* zinc blende GaN with Y on 16.7% of the cation sites, stress-free, one quasi-random Ga40Y8N48 cell: LDA (remark: not checked against measurements) E − E$_{wz}$ 43.2 meV per formula unit
* monoclinic AlAu in P2$_1$/m, 0.2 at.% excess Al, cell with β = 92°: PBEsol + dilute-defect thermodynamics (remark: the same calculation in r2SCAN missed its lab check on diffusion in compounds) effective activation energy at 300 °C of diffusion by the Al vacancy, formation plus migration (across (100)) 2.35 eV, effective activation energy at 300 °C of diffusion by the Au interstitial, formation plus migration (across (100)) 3.17 eV
* free-standing (001) slab of polar orthorhombic (Pca21) HfO$_2$ with 6 cation layers, polar axis c, 1×2 cell, with 2 × (OH⁻ added on the positive face and H⁺ added on the negative face), doped with 1 Ba for Hf and 1 O vacancy per 52 Å² cell, dopants in the outermost cation layer at the polarization's negative face: r²SCAN+rVV10 (remark: not checked against measurements; sensitive to the arrangement of H) dopant-induced shift in the vacuum-level step ΔE$_{vac}$ (P+ surface minus P− surface) -0.57 eV
* oxygen vacancy near the a-HfO$_2$/a-Al$_2$O$_3$ interface, 0.1 Å into the amorphous Al2O3 from interface 1, total charge +2, reaction: H in the O vacancy + H on a nearby anion → the vacancy + H2: HSE06 (remark: one path at one site in one model; not checked against measurements) activation barrier in the forward direction 0.41 eV, reverse activation energy 1.28 eV, energy change of the reaction (products minus reactants) -0.87 eV
* 2H-tungsten(IV) selenide in P6$_3$/mmc, substitutional Mn on the W site: r²SCAN+rVV10 with HSE06 band edges (remark: such peaks were too low in GaN; this method missed its lab check on levels) emission peak energy for radiative hole capture in charge state -1 0.87 eV
* aqueous-phase reaction of HF with Si(SiH$_3$)$_2$(OH)-SiH$_3$ (Si cluster model) that breaks the Si-Si bond, 2 further explicit waters, etchant at 1 mol/L, associative path: DLPNO-CCSD(T)/CBS//B3LYP-D4 plus ωB97M-V/SMD solvation (remark: this method missed its lab check) largest free energy barrier at 25 °C measured from the reactants or any preceding minimum 121.1 kJ/mol, log₁₀(k$_{TST}$/s⁻¹) per bond (25 °C, [etchant] = 1 M) -8.4
* wurtzite AlN with Mg on 12.5% of the cation sites and Ti on 12.5% of the cation sites, stress-free, one quasi-random Al36Mg6Ti6N48 cell, single domain: LDA (remark: the same calculation in r2SCAN+rVV10 missed its lab check) piezoelectric charge coefficient (d33) 13.1 pm/V, piezoelectric charge coefficient (d31) -4.8 pm/V, piezoelectric charge coefficient (d15) -2.7 pm/V, effective thin-film piezoelectric constant d33,f, clamped in plane, along c 8.46 pm/V
* gaseous MnOBr2, name: dibromooxomanganese: ωB97M-V//ωB97X-D3(BJ) (remark: spin-contaminated) O 2p character of the vertically ionized orbital 67 %, Mn 3d character of the vertically ionized orbital 25 %, Br 4p character of the vertically ionized orbital 7 %, root-mean-square radius of the orbital emptied on vertical ionisation 1.4 Å
* aqueous cleavage of the Ge-S bond of Ge(OH)3-SGeH3 (a cluster model of sulfur-passivated germanium) by HCl, 3 further explicit waters, etchant at 1 mol/L, its parts already together, an alternative to the lowest path found, direct path with no adduct: r²SCAN-D4/SMD//B3LYP-D4 (remark: this method missed its lab check) largest free energy barrier at 25 °C measured from the reactants or any preceding minimum 69.6 kJ/mol
* Ge in Fd-3m, interstitial Cl at the 30° Shockley partial, Burgers vector 1/6⟨112⟩, line along ⟨110⟩, glide plane (111), core structure: glide set, with its core atoms paired along the line, one defect per 16.1 Å of line: HSE06 on r²SCAN geometries (remark: not checked against measurements; an electronic state is unsure) lowest-formation-energy charge state in the dislocation core, E$_F$ at midgap -1 e, equilibrium charge state q in the bulk for E$_F$ = E$_{VBM}$ + E$_g$/2 1 e
* a shorted capacitor of polar (Pca21) Hf0.5Zr0.5O2 (001) between V-ended VN(111) electrodes, 8 cation planes thick, ordered alloy, rock-salt VN strained to fit the film, abrupt single-domain model, polarization counted from cubic fluorite: r²SCAN+rVV10 (remark: not checked against measurements) out-of-plane polarisation at the film centre normalised to the bulk value 108 %
* c-CCCHCHCHCH/Ru(10-11): RPBE//rev-vdW-DF2 (remark: the same calculation in rev-vdW-DF2 missed its lab check) E$_{form}$ using CH$_4$ gas and H$_2$ gas as references 6.99 eV
* dissociation of adsorbed PH into adsorbed H and P on Al/Rh-terminated RhAl(110): harmonic transition-state theory on r²SCAN+rVV10//rev-vdW-DF2 (remark: the same calculation in rev-vdW-DF2 missed its lab check on barriers) 200 °C forward rate constant, log10(k/s⁻¹) 11.0, 300 °C forward rate constant, log10(k/s⁻¹) 11.4, 400 °C forward rate constant, log10(k/s⁻¹) 11.7, log10 of the reverse rate coefficient in s⁻¹ per surface site at 300 °C, for unit coverages of the reacting species 8.3
* gas-phase reaction [ZnMe(NEt2)]2 → 2 ZnMe(NEt2): a collision-limit estimate on ωB97M-V//PBE0-D3(BJ) (remark: not checked against measurements) upper bound on log10(k∞/s⁻¹) at 200 °C 6.5, upper bound on log10(k∞/s⁻¹) at 300 °C 8.8, upper bound on log10(k∞/s⁻¹) at 400 °C 10.4
* Ti_2 cluster on monolayer WS$_2$, lowest flat-lying form: r²SCAN+rVV10 min. d(Ti–Ti), intracluster 2.91 Å, d$_{min}$ to surface S 2.26 Å, Q$_{Bader}$ of the cluster 1.96 e, sum of the Hirshfeld spin moments of the cluster atoms 1.1 μ_B, adhesion energy of the cluster to the support, without cluster relaxation energy (positive = attractive) 3.65 eV
* wurtzite AlN with B on 12.5% of the cation sites and Gd on 12.5% of the cation sites, stress-free, one quasi-random Al36B6Gd6N48 cell, single domain: HSE06 (remark: not checked against measurements) stiffness tensor element c$_{11}$ 287 GPa, stiffness tensor element c$_{12}$ 123 GPa, stiffness tensor element c$_{13}$ 120 GPa, stiffness tensor element c$_{33}$ 286 GPa, stiffness tensor element c$_{44}$ 86 GPa
* amorphous phase of In-Ga-Zn-O with 1:1:2 cation stoichiometry, Ga atom (bonded to 4 O; 3.91 Å from the defect) at interstitial H (charge -1; as H on metal; nearest metals Zn at 1.7 Å, In at 1.9 Å, Ga at 2.9 Å, Zn at 3.4 Å and Zn at 3.5 Å): HSE06 on r²SCAN geometries (remark: such values missed their lab check; a learned potential made the glass; usually not the lowest form at this charge) quadrupole interaction constant C_Q of the ⁷¹Ga nucleus 25.8 MHz
* β-Si3N4 in P63/m, B on Si's site next to O on N's site, charge -1, spin 1/2, on the N site with 3 Si at a mean 1.74 Å, about C1 symmetry, nucleus: Si with 4 N at 1.71 to 1.80 Å and 1 B at 2.27 Å, 2.27 Å from the atom with the most spin: DD-PBE0 on HSE06 geometries (remark: this charge is never the stable one; the isotropic part lacks core polarization) ²⁹Si a$_{iso}$ -0.39 MHz, ²⁹Si dipolar hyperfine coupling T (A∥ = a$_{iso}$ + 2T) -11.8 MHz
* amorphous Al2SiO5, reaction Al-O + H2O → Al-OH + H-O of one molecule with one Al-O bond, at one 1.92 Å bond picked for a low transition state, with the attacked Al bonded to 5 O, and the leaving O to 3 Al at angles of 124° and 127° to the bond, in the product: r²SCAN+rVV10 (remark: a learned potential made the glass; other bonds change too) d(Al–O) between the attacked and leaving atoms 2.61 Å, separation between the Al under attack and the incoming molecule's O 1.86 Å, distance between the attacking molecule's oxygen and the transferring hydrogen 3.13 Å, O(leaving)–H(transferred) distance 1.01 Å
* rhombohedral IGZO (ZnInGaO$_4$) in R3m, substitutional Li on the Ga site, ordered model, charge -2: HSE06 (remark: its small supercell probably lowers the symmetry) Li–O distance to the 3 nearest O neighbors 2.01 Å, stretching force constant between lithium and each of its 3 nearest oxygen atoms 0.7 eV/Å², d(Li–O) for the 4th nearest O atom 2.04 Å, k$_{stretch}$(Li–O) for the 4th nearest O 0.4 eV/Å², d(Li–O) for the 5th nearest O atom 2.18 Å, k$_{stretch}$(Li–O) for the 5th nearest O -0.6 eV/Å²
* Σ3 (112)[1-10] symmetric tilt grain boundary in fcc Rh: RPBE (remark: the same calculation in r2SCAN missed its lab check) interfacial energy of the grain boundary 0.883 J/m²
* pristine molybdenum (110) substrate, Si atom (bonded to O and 3 C) of intact adsorbed SiMe3(OEt), coverage 0.89 per nm²: PBEsol ΔSCF on r²SCAN+rVV10 geometries (remark: its lab check passed, but had no case like this; the hole is probably overscreened in this small cell) binding energy E$_b$ of the silicon 2p3/2 level with respect to the Fermi energy after calibration to one experimental line 101.53 eV
* 4H-carborundum in P6$_3$mc, native C interstitial, net spin 1 μB at charge +1 and 2 μB at charge 0: DD-r²SCAN (remark: the spin is unsure; such values missed their lab check) spectral width of the emission at T = 0 K (e⁻ capture, initial q = +1) 0.46 eV, PL band width W(0 K) for hole capture by the 0 state 0.44 eV
* amorphous GaZnO_x (Ga/Zn = 2/1), Ga atom (bonded to 4 O; 3.84 Å from the defect) at interstitial H (charge -1; as H on metal; nearest metals Ga at 1.7 Å, Ga at 1.8 Å, Ga at 3.2 Å, Ga at 3.3 Å and Ga at 3.6 Å): HSE06 on r²SCAN geometries (remark: such values missed their lab check; a learned potential made the glass; usually not the lowest form at this charge; includes a lasting rearrangement of the glass) quadrupole interaction constant C_Q of the ⁷¹Ga nucleus -28.1 MHz
* alpha-quartz SiO2 in P3221, Al on Si's site next to N on O's site, charge +1, spin 1/2, about C1 symmetry, nucleus: O with 1 Si at 1.59 Å and 1 Al at 1.69 Å, 2.61 Å from the atom with the most spin: r²SCAN on HSE06 geometries ¹⁷O C$_Q$ -2.84 MHz, spin density integrated over the atom's Voronoi cell 0.014 electrons
* amorphous HfO2 on monolayer MoS2, O atom (bonded to 1 O at 1.44 Å and 3 Hf at 2.29 to 2.32 Å; 1.4 Å from the defect's centre; 3.2 Å into the amorphous HfO2 from the interface) at an O dangling bond (backed by one Hf) (charge +1; 2.4 Å into the amorphous HfO2 from the interface) in a stack: PBEsol ΔSCF on HSE06+D3(BJ) geometries (remark: atoms' shifts narrowly missed their lab check; one small model of the interface; atoms move off their sites) ΔE$_B$(O 1s) relative to the same atom in the defect-free system 2.94 eV, O 1s core-level shift in the initial-state approximation, with respect to the same atom in the absence of the defect 2.80 eV, final-state component of the O 1s CLS vs. the same atom in the defect-free cell 0.14 eV
* amorphous In-Ga-Zn oxide (In:Ga:Zn = 3:1:1), O vacancy (charge +1): HSE06 on r²SCAN geometries (remark: not checked against measurements; a learned potential made the glass; such forms are almost never the stable ones; most sites may ionize in a larger cell; some sites aren't minima in HSE06) standard deviation of the full EPR spectrum due to In, Ga and H hyperfine coupling, averaged over 19 sites 259.5 mT, narrowest overall EPR linewidth (standard deviation) from In, Ga and H hyperfine interactions across 19 sites 83.7 mT, largest overall EPR linewidth (standard deviation) from In, Ga and H hyperfine interactions across 19 sites 682.1 mT, 1σ scatter over 19 sites in the square root of the second central moment of the full ESR spectrum from In, Ga and H hyperfine splittings 138.7 mT
* NaTl in Cmcm, r2SCAN structure, axes c < b < a: HSE06 + Boltzmann transport with a constant relaxation time (remark: the same calculation in r2SCAN missed its lab check on Hall coefficients for a constant mean free path; a component's sign depends on the scattering that is assumed; so anisotropic that a polycrystal's value can lie far from the mean) ordinary Hall coefficient R$_0$ at 295 K in a weak field parallel to a (negative for electron-like carriers) -1.20 ×10⁻¹⁰ m³/C, 295 K ordinary Hall coeff. (low field, B along b, − for electrons, + for holes) -4.80 ×10⁻¹⁰ m³/C, low-field ordinary Hall coeff. (295 K, B ∥ c, n-type negative) -0.496 ×10⁻¹⁰ m³/C, directionally averaged low-field Hall coefficient R$_0$ at T = 295 K -2.16 ×10⁻¹⁰ m³/C
* zincblende Si$_{0.5}$Ge$_{0.5}$, substitutional N on the Si site, an ordered alloy, charge 0, spin 1/2, about Td symmetry, nucleus: Ge with 4 Si at 2.40 to 2.41 Å, 8.05 Å from the atom with the most spin, mean of 12 alike: PBEsol on HSE06 geometries spin density integrated over the atom's Voronoi cell 0.004 electrons
* two-atom system of uncharged Ti and Fe in free space, lowest electronic state found, head-on collision, by centre-of-mass energy: scalar-relativistic r²SCAN (remark: not checked against measurements) closest-approach distance at 300 eV 0.687 Å, closest-approach distance at 1000 eV 0.507 Å, closest-approach distance at 3000 eV 0.341 Å
* cubic ordered In$_{0.75}$Al$_{0.25}$As in P-43m, substitutional W on the Al site, an ordered alloy, with the pure elements as reservoirs: r²SCAN+rVV10 with HSE06 band edges (remark: not checked against measurements) ΔH$_f$ (E$_F$ = E$_{VBM}$ + E$_g$/2) 3.29 eV, equilibrium charge state for a mid-gap Fermi level 1 e
* gas-phase reaction Ga(nacnac)3 → Ga(nacnac)2 + nacnac, nacnac: N,N'-dimethyl-2,4-pentanediiminato: PBE0-D3(BJ) length of the Ga-N bond to the dissociating ligand before dissociation 2.104 Å, total Wiberg-Mayer bond order to the leaving ligand 0.96, net Bader charge on the leaving group in the reactant -0.62 e, D$_e$ to unrelaxed fragments 420 kJ/mol